First-principles data

At the r2SCAN meta-GGA level, spinel Rh2MnO4 shows a shear modulus of 51 GPa and a Young's modulus of 141 GPa.
According to r2SCAN meta-GGA, Ti3Tc2Al intermetallic in P4/mmm has a shear modulus of 78 GPa and a Young's modulus of 203 GPa.